A (100)-oriented surface of Sn2Si3C2Ge3 (I-4m2, tetragonal) (5.6 Å thick film) was studied in r²SCAN, where its electronic DOS in a window of about ±0.2 eV centered on the Fermi energy equals 0.445 states/eV per atom.
HfZrPdS6 (P1, triclinic) was studied in PBE0 (remark: doubtful: it includes the strain energy of another functional's geometry), where its Zr2PdS6–Hf2PdS6 mixing energy (P-1 endmembers as reference) equals -1.173 meV/atom.
Within r²SCAN, Mg2Cd4S4TeSe (Cm, monoclinic) is found to have a CBM effective mass of 0.17 m₀.
Within PBEsol+DMFT, Heusler Co2MnGa (Fm-3m) is found to have a largest local d moment surviving at long times in the paramagnet of 3.295 Bohr magnetons and a maximum equal-time d-shell moment of 3.507 Bohr magnetons.
A (010)-oriented surface of Mg2Zn2S3Te (Cm, monoclinic) (8.0 Å thick film) was studied in HSE12, where its theoretical E_gap equals 3.85 eV.
Within GGA-PBEsol, Co2Ru4Ge2Si (Amm2, orthorhombic) (remark: doubtful: the cell and its end members may not have kept one structure) is found to have a Ru6Ge2Si–Co6Ge2Si mixing energy (P-62m endmembers as reference) of 11.49 meV/atom.
Within GGA-PBEsol, LiCu8 (C2/m, monoclinic) is found to have an electronic DOS in a window of about ±0.4 eV centered on the Fermi energy of 0.295 states/eV per atom.
Within PET-OMat-S (machine-learned potential), irarsite (IrAsS) (P213) is found to have an average volume per atom of 16.7 Å3/atom.
A neutral V_{Cd} center (site 1 of 2) in MgCd2Zn5O8 (Pm, monoclinic) (32-atom host supercell) was studied in optPBE-vdW (remark: doubtful: the moment doesn't fit the electron count, so bands are partly filled on this k-mesh), where its net spin magnetization integrated over the cell equals 1.752 Bohr magnetons and its largest local magnetic moment (spin contribution) equals 0.361 Bohr magnetons.
A (100)-oriented surface of MoCr3Rh4 (I4/mmm, tetragonal) (9.3 Å thick film) was studied in GGA-PBEsol (remark: not the ground state; doubtful), where its work function Φ equals 4.68 eV.
A (100)-oriented film of KGeF3 (thickness t ≈ 14 Å (ordered-cell indices), Na substitution at the outermost K sites) was studied in HSE, where its theoretical minimum direct band gap equals 4.408 eV.
Within rVV10, sodium hexachlorozirconate (R-3, rhombohedral) is found to have a lowest optical-branch frequency at the BZ center (negative for an imaginary mode) of 41.93 cm⁻¹.
Within r²SCAN, As substituting for Se in Cu2HfS2Se (P-1) (1 in 4) is found to have a substitution energy of 1.27 eV.
The (100) surface of Mg3Hf2TiN6 (C2/m) (13.2 Å film) was studied in TASK, where its ionization potential (IP) equals 3.58 eV.
A (100)-oriented surface of cesium lead iodide (Cmcm, orthorhombic) (9.4 Å thick film) was studied in GGA-PBEsol, where its theoretical E_gap equals 2.17 eV.
The (110) surface of Sc2RuZn2 (I4/mmm) (4.5 Å film) was studied in HISS, where its theoretical E_gap equals 0.00 eV.
A neutral K_{i} center in KCuSe (P6_3/mmc, hexagonal) (24-atom supercell, referenced to the pure elements) was studied in r²SCAN, where its formation energy E_f equals 2.91 eV.
Cs2Rb2Na8As3P (Fmm2) was studied in M06-SX, where its theoretical E_gap equals 0.46 eV.
Within AM05, a neutral V_{Ta} center in tantalum digermanide (P3_212, trigonal) (27-atom simulation cell, Ge-rich chemical potentials) (remark: doubtful: it includes the strain energy of another functional's geometry) is found to have a formation energy E_f of 1.47 eV.
A (11-20)-oriented surface of SrIrCoO6 (P312, trigonal) (5.1 Å thick film) was studied in SG4, where its E_surf equals 0.76 J m⁻².
Within r2SCAN+rVV10, a Se_{Cl} center (site 2 of 2) in nickel chloride (P6_3mc, hexagonal) (1/16 substitution) is found to have a net spin magnetization integrated over the cell of 15 Bohr magnetons and a largest local magnetic moment (spin contribution) of 1.593 Bohr magnetons.
The (0001) surface of Ru (R-3m) (17.1 Å film) was studied in GGA-PBEsol, where its theoretical E_gap equals 0.00 eV. In the lab, bulk Ru (hexagonal, P63/mmc) shows a band gap of 0 eV (a metal, no gap).
Within r²SCAN, a neutral H interstitial in AgSbO3 (C2/m) (30-atom cell) is found to have a maximum atomic displacement in the host lattice of 0.376 Å.
Within r²SCAN, a neutral Fe_{Pd} center in FeCo2PdNi4 (P-4m2, tetragonal) (32-atom host supercell) is found to have an electronic DOS in a window of about ±0.4 eV centered on the Fermi energy of 0.810 states/eV per atom, a near-E_F spin polarization of -66.11 %, a net spin magnetization integrated over the cell of 41.94 Bohr magnetons and a largest local magnetic moment (spin contribution) of 3.098 Bohr magnetons.